Simulation summary

| formula | symmetry | case | theory | remark | result |
|---|---|---|---|---|---|
| the gas-phase addition WO2Cl2 + H2O → WO(OH)2Cl2 | - | - | r2SCAN-D4//ωB97X-D3(BJ) | not checked against measurements | activation enthalpy at 298 K (from separated reactants, singlet path) 31.7 kJ/mol |
| amorphous HfO2 with 6.7 OH/nm² | - | H2 adsorbed on a full inhibitor layer of butanethiol (bound by BuSH + OH* → C4H9S* + H2O; 3.3 per nm²), 1.19 nm² cell | r2SCAN+rVV10 | one patch of a glass that a learned potential made | shortest distance from the molecule's H to the surface's Hf 3.21 Å; net Bader charge of the adsorbed molecule -0.01 e |
| TiO2 in the rutile structure with Y on 1 of the Ti sites and H on 1 of the interstitial sites in 8 formula units | - | lowest arrangement found, stress-free, space group P1, the ideal rutile cell's axes a ≤ b, single domain at 0 K and fixed strain | r2SCAN+rVV10 with PBEsol's Born charges and ε∞ | this method missed its lab check; the cell is polar, so this may be a frozen ferroelectric's response; undoped rutile TiO2 comes out much too soft | lowest principal static permittivity 29.0; middle principal static permittivity 70.0; highest principal static permittivity 99.4 |
| scandium trialuminide | No. 221 | Cu_Al | r²SCAN | - | Bader charge of Cu -0.93 e; magnetic moment of Cu 0.0 μB; relaxation volume -3.6 Å³; shortest Cu-Al distance 2.82 Å; shortest Cu-Sc distance 2.92 Å |
| amorphous Si3N4 with surface densities of 4.3 NH2 and 4.3 NH per nm² | - | reaction N-H* + Ru(EtCp)(dmpd) → N-Ru(dmpd)* + EtCpH (Ru(EtCp)(dmpd) = (2,4-dimethylpentadienyl)(ethylcyclopentadienyl)ruthenium) at a full inhibitor layer of acetic acid (bound by AcOH + NH2* → C2H3O2* + NH3; 4.3 per nm²), less one molecule per cell,, 1.16 nm² cell | rev-vdW-DF2//r2SCAN+rVV10 | not checked against measurements; a spectator ligand has slipped on or left its metal; its edge-sharing tetrahedra may be unusually reactive; one patch of a glass that a learned potential made; the slab has a lower form | transition-state energy (relative to the separated reactants) 2.17 eV; activation barrier (from the adsorbed state) 3.08 eV; shift of the transition-state energy by the inhibitor (inhibited less uninhibited surface, each at its best site) 1.00 eV; reaction energy (from the separated reactants to the adsorbed products) 1.70 eV |
| c-ZrO2 (110) slab in vacuum (Fm-3m, 8 cation layers) | - | with 3 H2O taken up on each face per 36 Å² cell | r2SCAN+rVV10 | this method missed its lab check; the film left that phase as it relaxed, and what it became depends on the search; rough, as the bare film leaves this phase | energy change from the bare film (per H2O taken up, negative if favorable) -1.518 eV |
| the gas-phase dissociative ionization e⁻ + In(allyl)Me → In(allyl) + CH3⁺ + 2 e⁻ | - | - | ωB97M-V//ωB97X-D3(BJ) | not checked against measurements; a structure keeps a stray imaginary mode | thermochemical threshold energy at 0 K 10.60 eV |
| transition state in the aqueous cleavage of the Ga-O bond of Ga(OH)2(H2O)-OSn(OH)3 (a cluster model of an oxide of In, Ga, Zn or Sn, such as IGZO or ITO) by OH⁻ | - | 3 further explicit waters, etchant at 1 mol/L, hydrolysis; at this point: Ga-O breaks | ωB97M-V/SMD//B3LYP-D4 | - | Ga-O Wiberg bond order (bond to the leaving group) 0.13; intrinsic atomic orbital charge on the central Ga 1.32 e; intrinsic atomic orbital charge on the leaving O -0.89 e |
| gaseous Ge(SiH3)4 | - | name: tetrakis(silyl)germane | ωB97M-V without VV10//ωB97X-D3(BJ) | not checked against measurements | mean static electronic polarizability 23.6 Å³ |
| single Cu adatom on 1 ML pseudomorphic Mo/Ta(110) | - | - | transition-state theory on RPBE with r2SCAN+rVV10's prefactor | not checked against measurements; the added element's arrangement is assumed | rate per path of hopping in the easiest direction (25 °C) 1.2e+08 s⁻¹; rate per path of hopping in the easiest direction (100 °C) 8e+08 s⁻¹; rate per path of hopping in the easiest direction (250 °C) 7e+09 s⁻¹; rate per path of hopping in the easiest direction (400 °C) 2.3e+10 s⁻¹ |
| a free-standing (101) film of 8 cation layers cut from polar orthorhombic (Pca21) Hf0.5Zr0.5O2 | - | polar axis c, Hf and Zr in alternate planes, with 2 × (O replaced by 2 F) on each face per 37 Å² cell | r2SCAN on r2SCAN+rVV10 geometries | not checked against measurements; it may have no barrier to the lower form; only metastable | vacuum level at the polarization's positive face minus that at its negative face -1.82 eV |
| quartz (silica) | No. 154 | V_Si, net spin 0 μB at charge 0 and 1 μB at charge -1, in a metastable form at charge -1 | DD-r2SCAN | a lower electronic state was found; one charge is never the lowest (negative U); such values missed their lab check | relaxation energy (charge 0, from the geometry of charge -1) 4.42 eV |